Calculations on hydroxylated MgO(111), with 13.1 bridging OH per nm², after adsorbing 4.4 HCl per nm² (0.92 nm² cell) with r2SCAN+rVV10 (remark: a rebuilt layer, which a real surface needn't reach) yield a number of broken back bonds per cell of 6.